First-principles data

monoclinic ClIrTe$_2$ (space group No. 11) by DFT-HSE06 -> calculated minimum direct band gap 1.25 eV
trigonal CdKNaTe$_2$ (space group No. 156) by HSEsol -> calculated minimum direct band gap 1.38 eV, volumetric mass density 4.27 g/cc, formation energy ΔE$_{cp}$ relative to the most competing phases 22 meV/atom
tetragonal BGaS$_4$Zn (space group No. 82) by r2SCANh -> calculated minimum direct band gap 3.71 eV, volumetric mass density 3.63 g/cc
orthorhombic Li$_5$Lu$_5$Mg$_2$O$_{12}$ (space group No. 51) by r2SCANh -> calculated minimum direct band gap 5.53 eV, volumetric mass density 6.99 g/cc, formation energy ΔE$_{cp}$ relative to the most competing phases 24 meV/atom
orthorhombic CH$_2$B$_2$O$_2$ (space group No. 24) by DFT-PBE -> calculated minimum direct band gap 5.02 eV
tetragonal F$_6$FeRb$_2$ (space group No. 139) by DFT-PBE -> calculated minimum direct band gap 0.18 eV
rhombohedral AlIn$_2$RhS$_6$ (space group No. 146) by r2SCANh -> calculated minimum direct band gap 2.08 eV, volumetric mass density 4.79 g/cc
Gd2S3-type O$_3$Y$_2$ (space group No. 62) by DFT-HSE06 -> calculated minimum direct band gap 4.28 eV [experiment: O3Y2 (Ia-3): band gap = 5.6 eV (approximate value)]
tetragonal BrCu$_2$I (space group No. 122) by r2SCAN+rVV10 -> calculated minimum direct band gap 1.29 eV
Pb2CdF6 (space group P-3m1) by PBE0 -> calculated minimum direct band gap 6.29 eV, volumetric mass density 7.33 g/cc
triclinic BrF (space group No. 1) by r2SCAN+rVV10 -> calculated minimum direct band gap 2.21 eV
monoclinic Gd$_3$O$_4$ (space group No. 12) by DFT-PBE -> calculated minimum direct band gap 0.52 eV
monoclinic B$_8$I$_6$S$_3$Se$_{12}$ (space group No. 11) by DFT-HSE06 -> calculated minimum direct band gap 2.06 eV
trigonal AlGeHSr (space group No. 156) by r2SCANh -> calculated minimum direct band gap 1.34 eV, volumetric mass density 4.00 g/cc
monoclinic NiO$_2$Rb (space group No. 12) by DFT-HSE06 -> calculated minimum direct band gap 3.08 eV
cubic F$_7$InLi$_4$ (space group No. 216) by DFT-HSE06 -> calculated minimum direct band gap 8.11 eV